Within r2SCAN+rVV10, a Pca2_1 Hf0.5Zr0.5O2(111) ferroelectric capacitor with Ir(111) electrodes under short-circuit boundary conditions (6 cation planes thick, ordered alloy, fcc Ir strained to fit the film, abrupt single-domain model, polarization counted from cubic fluorite, polarized from bottom to top, with one O vacancy just under cation plane 6 from the bottom (by its place in the cubic fluorite), on a site that is threefold in the bulk, one per 45 Å², neutral cell, planes counted from the interface that the polarization points away from) (remark: not checked against measurements; the vacancy moved to another sort of site, and these values are for that one) is found to have an out-of-plane polar cation-anion offset in cation plane 1 of 0.12 Å, an out-of-plane polar cation-anion offset in cation plane 2 of 0.18 Å, an out-of-plane polar cation-anion offset in cation plane 3 of 0.17 Å, an out-of-plane polar cation-anion offset in cation plane 4 of 0.17 Å, an out-of-plane polar cation-anion offset in cation plane 5 of 0.17 Å and an out-of-plane polar cation-anion offset in cation plane 6 of 0.23 Å.

the Pt(001)/PbTiO3(001)/SrRuO3(001) capacitor, listed top to bottom, with SrO-ended SrRuO3 and tetragonal P4mm PbTiO3, in short circuit (17 cation planes thick, ending in TiO2, cubic perovskite SrRuO3 and fcc Pt strained to fit the film, abrupt single-domain model, polarized away from the top interface, reached by spontaneous reversal from the opposite polarity, planes counted from the interface that the polarization points away from) was studied in r2SCAN+rVV10 (remark: not checked against measurements), where its out-of-plane polar cation-anion offset in cation plane 1 equals 0.21 Å, its out-of-plane polar cation-anion offset in cation plane 2 equals 0.32 Å, its out-of-plane polar cation-anion offset in cation plane 3 equals 0.27 Å, its out-of-plane polar cation-anion offset in cation plane 4 equals 0.34 Å, its out-of-plane polar cation-anion offset in cation plane 5 equals 0.27 Å and its out-of-plane polar cation-anion offset in cation plane 6 equals 0.34 Å.

the RhAl/Al0.67Sc0.33N/RhAl stack in short circuit ((0001)-oriented wurtzite film, Rh-terminated (001) electrodes) (8 cation planes thick, ordered alloy with zigzag chains of the rarer cation, CsCl-type RhAl strained to fit the film, abrupt single-domain model, polarized from bottom to top, with one N moved from the film's outermost layer into the electrode at the bottom interface, one per 83 Å², neutral cell, planes counted from the interface that the polarization points away from) was studied in r2SCAN+rVV10 (remark: not checked against measurements; the electrode is strained by up to 5.3%), where its out-of-plane polar cation-anion offset in cation plane 1 equals 0.37 Å, its out-of-plane polar cation-anion offset in cation plane 2 equals 0.47 Å, its out-of-plane polar cation-anion offset in cation plane 3 equals 0.47 Å, its out-of-plane polar cation-anion offset in cation plane 4 equals 0.47 Å, its out-of-plane polar cation-anion offset in cation plane 5 equals 0.47 Å and its out-of-plane polar cation-anion offset in cation plane 6 equals 0.47 Å.

Within r2SCAN+rVV10, the TiN/Al0.67Sc0.33N/TiN stack in short circuit ((0001)-oriented wurtzite film, Ti-terminated (111) electrodes) (8 cation planes thick, ordered alloy with zigzag chains of the rarer cation, rock-salt TiN strained to fit the film, abrupt single-domain model, with 1/3 H added for each outermost cation at its top interface, polarized away from the top interface, planes counted from the interface that the polarization points away from) (remark: not checked against measurements; the electrode is strained by up to 5.6%) is found to have an out-of-plane polar cation-anion offset in cation plane 1 of 0.62 Å, an out-of-plane polar cation-anion offset in cation plane 2 of 0.53 Å, an out-of-plane polar cation-anion offset in cation plane 3 of 0.53 Å, an out-of-plane polar cation-anion offset in cation plane 4 of 0.54 Å, an out-of-plane polar cation-anion offset in cation plane 5 of 0.54 Å and an out-of-plane polar cation-anion offset in cation plane 6 of 0.54 Å.

a wurtzite-type AlN(0001) layer contacted on both sides by grounded WSi2(110) electrodes (8 cation planes thick, tetragonal WSi2 strained to fit the film, abrupt single-domain model, polarized from bottom to top, with one N vacancy in the outermost layer at the top interface, one per 75 Å², neutral cell, planes counted from the interface that the polarization points away from) was studied in r2SCAN+rVV10 (remark: not checked against measurements; an electrode reconstructed), where its out-of-plane polar cation-anion offset in cation plane 1 equals 0.57 Å, its out-of-plane polar cation-anion offset in cation plane 2 equals 0.59 Å, its out-of-plane polar cation-anion offset in cation plane 3 equals 0.59 Å, its out-of-plane polar cation-anion offset in cation plane 4 equals 0.59 Å, its out-of-plane polar cation-anion offset in cation plane 5 equals 0.59 Å and its out-of-plane polar cation-anion offset in cation plane 6 equals 0.59 Å.

Within r2SCAN+rVV10, a shorted capacitor of wurtzite Al0.86Sc0.14N (0001) between V-ended VN(111) electrodes (8 cation planes thick, ordered alloy with zigzag chains of the rarer cation, rock-salt VN strained to fit the film, abrupt single-domain model, planes counted from the interface that the polarization points away from) (remark: not checked against measurements) is found to have an out-of-plane polar cation-anion offset in cation plane 1 of 0.60 Å, an out-of-plane polar cation-anion offset in cation plane 2 of 0.57 Å, an out-of-plane polar cation-anion offset in cation plane 3 of 0.58 Å, an out-of-plane polar cation-anion offset in cation plane 4 of 0.58 Å, an out-of-plane polar cation-anion offset in cation plane 5 of 0.57 Å and an out-of-plane polar cation-anion offset in cation plane 6 of 0.58 Å.

Within r2SCAN+rVV10, a wurtzite ZnO(0001) film sandwiched between two Ni(111) electrodes under short-circuit boundary conditions (monodomain ferroelectric 8 cation layers thick, fcc Ni strained to be commensurate with it, sharp interfaces, layers indexed from the interface where P points into the film) (remark: not checked against measurements) is found to have an out-of-plane polar cation-anion offset in cation plane 1 of 0.64 Å, an out-of-plane polar cation-anion offset in cation plane 2 of 0.65 Å, an out-of-plane polar cation-anion offset in cation plane 3 of 0.64 Å, an out-of-plane polar cation-anion offset in cation plane 4 of 0.64 Å, an out-of-plane polar cation-anion offset in cation plane 5 of 0.64 Å and an out-of-plane polar cation-anion offset in cation plane 6 of 0.64 Å.

a shorted capacitor of wurtzite Al0.67Sc0.33N (0001) between Mo(110) electrodes (8 cation planes thick, ordered alloy with zigzag chains of the rarer cation, bcc Mo strained to fit the film, abrupt single-domain model, with Nb in place of the metal of the electrode's first plane at its top interface, polarized toward the top interface, planes counted from the interface that the polarization points away from) was studied in r2SCAN+rVV10 (remark: not checked against measurements), where its out-of-plane polar cation-anion offset in cation plane 1 equals 0.54 Å, its out-of-plane polar cation-anion offset in cation plane 2 equals 0.51 Å, its out-of-plane polar cation-anion offset in cation plane 3 equals 0.51 Å, its out-of-plane polar cation-anion offset in cation plane 4 equals 0.52 Å, its out-of-plane polar cation-anion offset in cation plane 5 equals 0.52 Å and its out-of-plane polar cation-anion offset in cation plane 6 equals 0.51 Å.

Within r2SCAN+rVV10, a shorted capacitor of polar (Pca21) Hf0.5Zr0.5O2 (111) between Ru(0001) electrodes (6 cation planes thick, ordered alloy, hcp Ru strained to fit the film, abrupt single-domain model, polarization counted from cubic fluorite, with Sr in place of all the outermost cations and 1 O removed for each outermost cation at its top interface, polarized toward the top interface, planes counted from the interface that the polarization points away from) (remark: not checked against measurements) is found to have an out-of-plane polar cation-anion offset in cation plane 1 of 0.16 Å, an out-of-plane polar cation-anion offset in cation plane 2 of 0.19 Å, an out-of-plane polar cation-anion offset in cation plane 3 of 0.18 Å, an out-of-plane polar cation-anion offset in cation plane 4 of 0.18 Å and an out-of-plane polar cation-anion offset in cation plane 5 of 0.12 Å.

Within r2SCAN+rVV10, a Pca2_1 Hf0.5Zr0.5O2(111) ferroelectric capacitor with Rh(111) electrodes under short-circuit boundary conditions (6 cation planes thick, ordered alloy, fcc Rh strained to fit the film, abrupt single-domain model, polarization counted from cubic fluorite, with 1/2 O removed and 1/2 F added for each outermost cation at its top interface, polarized toward the top interface, planes counted from the interface that the polarization points away from) (remark: not checked against measurements) is found to have an out-of-plane polar cation-anion offset in cation plane 1 of 0.14 Å, an out-of-plane polar cation-anion offset in cation plane 2 of 0.18 Å, an out-of-plane polar cation-anion offset in cation plane 3 of 0.17 Å, an out-of-plane polar cation-anion offset in cation plane 4 of 0.17 Å and an out-of-plane polar cation-anion offset in cation plane 5 of 0.17 Å.